DFT results

amorphous ternary oxide containing indium and zinc in a mole ratio of 1 to 1, O atom (neighbours Zn at 1.90 Å (which has 4 O), Zn at 1.97 Å (4 O), Zn at 2.01 Å (4 O), In at 2.07 Å (5 O); 2.3 Å from the defect) at an O vacancy (charge +2; the missing O was bonded to 2 In and 2 Zn; nearest metals In at 2.2 Å, Zn at 2.3 Å, Zn at 2.5 Å, In at 2.7 Å and Zn at 2.9 Å)
functional: r2SCAN ΔSCF
remark: not checked against measurements; a learned potential made the glass; includes a lasting rearrangement of the glass; without the cell's charged background, about 0.2 eV higher per unit of positive charge
O 1s core-level shift (CLS) from the mean O binding energy in the pristine film: 0.43 eV

amorphous ternary oxide containing indium and gallium in a mole ratio of 3 to 1, O atom (neighbours Ga at 1.86 Å (which has 4 O), In at 2.14 Å (6 O), In at 2.32 Å (6 O), In at 2.39 Å (6 O)), pristine structure from quench run 7
functional: LAK ΔSCF on r2SCAN geometries
remark: not checked against measurements; a learned potential made the glass
O 1s core-level shift (CLS) from the mean O binding energy in the pristine film: -0.01 eV

amorphous Al2O3 film on amorphous In3GaZn2O8, O atom (bonded to 1 H at 0.99 Å, 1 Zn at 2.00 Å and 2 In at 2.17 to 2.18 Å; bonded to the added H; 7.3 Å into the amorphous In3GaZn2O8 from the interface) at interstitial H (charge +1; 6.8 Å into the amorphous In3GaZn2O8 from the interface) in a stack
functional: HSE06 ΔSCF
remark: atoms' shifts narrowly missed their lab check; one small model of the interface
ΔBE(O 1s) vs. the interior mean of defect-free amorphous In3GaZn2O8: 1.48 eV

clean GaN(10-10), O atom (bonded to C and Al, and to Ga of the surface) of intact adsorbed AlMe2(OiPr), surface coverage 1.01 nm⁻²
functional: PBEsol ΔSCF on r2SCAN+rVV10 geometries
remark: not checked against measurements; at best metastable, as a reacted form is lower
ΔBE(O 1s) vs. O bonded to C and Al in AlMe2(OiPr)(g): -0.09 eV

hydroxylated m-HfO2(-111) slab with 2.3 singly coordinated and 2.3 bridge-bonded OH groups per nm² of surface, O atom (bonded to C and Ti, and to Hf of the surface; one of 3 alike) of intact adsorbed Ti(OMe)4, surface coverage 0.76 nm⁻²
functional: HSE06 ΔSCF on r2SCAN+rVV10 geometries
remark: not checked against measurements; a bond of the surface opens
core-level O 1s binding-energy shift (relative to O bonded to C and Ti in gaseous Ti(OMe)4): 0.53 eV

amorphous In2O3, O atom (neighbours In at 2.01 Å (which has 6 O), In at 2.10 Å (5 O), In at 2.14 Å (6 O)), defect-free, quenched sample 5
functional: LAK ΔSCF on r2SCAN geometries
remark: not checked against measurements; a learned potential made the glass
O 1s core-level shift (CLS) from the mean O binding energy in the pristine film: -0.09 eV

amorphous 2:1:3 indium-gallium-zinc oxide, O atom (of a hydroxyl; neighbours Ga at 1.83 Å (which has 4 O), Zn at 2.11 Å (5 O), In at 2.47 Å (4 O); H at 1.015 Å; 1.02 Å from the defect) at interstitial H (charge -1; as a hydroxyl; nearest metals Ga at 2.3 Å, Zn at 2.6 Å, Ga at 2.6 Å, In at 2.8 Å and In at 2.8 Å)
functional: r2SCAN ΔSCF
remark: a learned potential made the glass; metals trap two of the electrons, and in HSE06 such forms are almost never as stable as charge +1; includes a lasting rearrangement of the glass; without the cell's charged background, about 0.2 eV higher per unit of positive charge
O 1s core-level shift (CLS) from the mean O binding energy in the pristine film: 0.82 eV

(101) surface of α-cristobalite SiO2 with a single-silanol density of 4.9 nm⁻², O atom (in C10H10LaO3; bonded to 2 O) of the adsorbed product of the step O-La(C5H5)2* + O3 → O-La(C5H5)(C5H5O3)* (earlier: LaCp3 binds at O-H and loses Cp as CpH), surface coverage 0.61 nm⁻²
functional: HSE06 ΔSCF on r2SCAN+rVV10 geometries
remark: not checked against measurements; the product may have lower forms; less sure, as electrons probably drifted into a level that the hole pulls down
O 1s BE shift relative to gas-phase O3, O bonded to 2 O: -7.84 eV

InGaZnO4 (amorphous, low density, 4.75 g/cm³), O atom (of those within 4 Å) whose 1s level changes most at an O vacancy holding one H (charge -1; with two electrons trapped on metals)
functional: HSE06 ΔSCF on r2SCAN geometries
remark: not checked against measurements; a learned potential made the glass; without the cell's charged background, about 0.2 eV higher per unit of positive charge; most sites may ionize in a larger cell; some sites aren't minima in HSE06; some sites include a lasting rearrangement of the glass; most sites are probably less stable than at charge +1
mean shift in O 1s core-electron binding energy (ΔCEBE) across 26 sites, measured from the oxygen average in the defect-free film: -0.68 eV
O 1s core-level binding energy shift relative to the O average in the defect-free film (minimum over 26 sites): -1.50 eV
O 1s chemical shift with respect to the average O 1s binding energy in the defect-free film, highest of 26 sites: 0.22 eV
average O 1s BE shift for the 3 sites with 2 In and 1 Ga nearest neighbors (vs. the O mean in the defect-free film): -0.42 eV
average O 1s chemical shift for oxygen bonded to 2 In, 1 Ga and 1 Zn (3 sites, relative to the mean oxygen binding energy in the defect-free film): -0.52 eV

amorphous ternary oxide containing gallium and zinc in a mole ratio of 1 to 2, O atom (of a hydroxyl; neighbours Ga at 1.91 Å (which has 4 O), Zn at 2.06 Å (4 O), Zn at 2.15 Å (4 O); H at 0.980 Å; 0.98 Å from the defect) at interstitial H (charge -1; as a hydroxyl; nearest metals Ga at 2.4 Å, Zn at 2.4 Å, Zn at 2.5 Å, Zn at 2.6 Å and Zn at 2.7 Å)
functional: HSE06 ΔSCF on r2SCAN geometries
remark: a learned potential made the glass; metals trap two of the electrons, and in HSE06 such forms are almost never as stable as charge +1; without the cell's charged background, about 0.2 eV higher per unit of positive charge
O 1s core-level shift (CLS) from the mean O binding energy in the pristine film: 1.87 eV

La2O3(0001) (hexagonal, hydroxylated, 10.0 OH/nm²), surface O atom (bonded to 2 H and 2 La; donating an H bond to Cl, donating an H bond to O; 0.2 Å above the adsorbate-free surface's top heavy atom) beside intact adsorbed MoO2Cl2, surface coverage 0.83 nm⁻²
functional: HSE06 ΔSCF on r2SCAN+rVV10 geometries
remark: its lab check passed, but had no case like this; one of several forms of this termination; the surface is metastable, as it has a lower form; partly dissociated, with a bond stretched by over 18%; the substrate's O line converged slowly; a bond of the surface opens; a little less sure, as it converged slowly
O 1s chemical shift referenced to the substrate's own O 1s line: 4.10 eV

AlN, Li–O complex (Li_Al–O_N), charge -1, atom: O with 3 Al at 1.85 to 1.86 Å and 1 Li at 2.18 Å, part of the defect
functional: HSE06 ΔSCF on r2SCAN geometries
remark: such values missed their lab check
O 1s binding energy minus that of oxygen substituting for nitrogen in charge state +1: -1.75 eV